Computed values

| formula | symmetry | case | theory | result |
|---|---|---|---|---|
| Si3(BO3)4 | I-43d | (110) surface | DFT (r2SCAN) | surface energy γ 0.76 J/m^2 |
| cubic Ba4As3 | I-43d, No. 220 | - | DFT (LDA) | bulk modulus K 38 GPa |
| cubic IrNiSi | F-43m, No. 216 | - | DFT (r2SCAN) | average volume per atom 13.4 Å³/atom |
| YSbSe | P4/nmm | spin-orbit: if heavy | the Boltzmann equation for a metal (on r2SCAN's electron-phonon coupling, with PBEsol's spin-orbit correction) | phonon contribution to the electrical resistivity at room temperature at the r2SCAN level, with any spin-orbit coupling (SOC) correction included 20.39 micro-ohm cm; r2SCAN electron-phonon resistivity at room temperature in the lowest-resistivity direction, including any SOC correction 13.64 micro-ohm cm; resistivity along the most resistive direction divided by that along the least resistive (r²SCAN, any spin-orbit correction included) 141.90; electron λ_mfp (300 K, r2SCAN, any SOC correction applied) 16.8 nm; electron transport relaxation time τtr at room temperature (Drude model, r2SCAN, incl. any SOC correction) 12.2 fs; r2SCAN resistivity of a square wire of width 8 nm at room temperature, including any spin-orbit correction 50.1 micro-ohm cm |
| orthorhombic ScGe3 | Cmcm, No. 63 | - | DFT (r2SCAN) | bulk modulus K 86 GPa |
| SrBi2Nb8O8F32 | P2 | - | r2SCANh | theoretical band gap including spin-orbit coupling 5.14 eV; density ρ 3.89 g/cm^3; energy above the convex hull of competing phases 40 meV per atom |
| cubic ZnTc2Zr | Fm-3m, No. 225 | - | r2SCAN+rVV10 | average volume per atom 15.5 Å³/atom |
| trigonal IrSc2Ra3O9 | P-3m1, No. 164 | - | DFT (r2SCAN) | average volume per atom 15.0 Å³/atom |
| K2MoO4 | C2/m | (001) surface | r2SCAN+rVV10 | surface energy γ 0.33 J/m^2 |
| Sc3V5N | P4/mmm | - | DFT (r2SCAN) | theoretical band gap 0.00 eV |
| (1 0 0)-oriented monoclinic Ti3PbO7 surface | P21/m, No. 11 | - | DFT (r2SCAN) | surface energy γ 0.64 J/m^2 |
| cubic Al8Fe17Ta7 | Fm-3m, No. 225 | double counting: fixed, bands: r2scan, kelvin: 600 | r2SCAN+DMFT at 600 K with a fixed double counting, paramagnetic, with an assumed rate for phonons | DMFT resistivity at 600 K 1135 micro-ohm cm; paramagnetic-state thermoelectric power at 600 K from dynamical mean-field theory -79 μV K⁻¹ |
| cubic PdO2 | Fd-3m, No. 227 | temperature: 300, carriers: electrons, doping: 19 | DFT (r2SCAN) | AMSET electron mobility along the second-best axis at room temperature 112 cm²/(V s); relative contribution of polar optical phonons to electron scattering in the pure crystal at room temperature 75 %; intrinsic electron–polar-phonon scattering rate at room temperature 10.2 per ps; electron drift mobility μ computed using AMSET at a carrier density of 10¹⁹ cm⁻³ and 300 K 38 cm²/(V s); AMSET n-type conductivity at room temperature for n = 10¹⁹ cm⁻³ 61 S/cm; maximum n-type power factor along the best axis at room temperature (AMSET) 52.5 μW/(cm K²) |
| Ti3ReO8 | P2/m | - | DFT (r2SCAN) | shear modulus μ 109 GPa; E-modulus 282 GPa |
| orthorhombic Cs2P4O11 | Fmm2, No. 42 | - | HSEsol | net magnetization 0.00 μ_B/atom |
| triclinic W2V2O11 | P-1, No. 2 | non-spin-polarized | r2SCAN+U | average volume per atom 13.0 Å³/atom |
| rhombohedral InAgTe2 | R3m, No. 160 | - | DFT (r2SCAN) | net magnetization 0.00 μ_B/atom |
| (0 0 1)-oriented monoclinic BiPbTe2I surface | P21/m, No. 11 | - | r2SCAN+rVV10 | ionisation energy 5.67 eV |
| cubic SnP2F12 | Fd-3m, No. 227 | - | HSE06+D3 | average volume per atom 16.9 Å³/atom |
| orthorhombic Al4AgK2RbO8 | P212121, No. 19 | - | hybrid DFT (HSE06) | theoretical band gap 4.39 eV |
| calcite-type CrBO3 | - | - | hybrid DFT (HSE06) | theoretical smallest valence-to-conduction band separation at the same k-point 4.61 eV |
| triclinic W2BiNaO8 | P-1, No. 2 | - | DFT (r2SCAN) | average volume per atom 13.4 Å³/atom |
| Ba4Zn4Sn18Ge | I-43m | - | DFT (r2SCAN) | average volume per atom 30.5 Å³/atom |
| LaSn6Ru3IrTe6 | R-3 | - | a fit to the RPA's screening (on r2SCAN's bands) | range-separation parameter 1.28 Å⁻¹ |